DFT results

Crystal  Symmetry  System  Functional  Electron affinity [eV]
orthorhombic PbSnS$_2$  Amm2, no. 38  (0 1 0) facet, 4.1 Å thin film  DFT (PBEsol)  3.63
reidite (ZrSiO4)  I41/a  (001) surface, 8.0 Å film  HSE06@PBE  2.55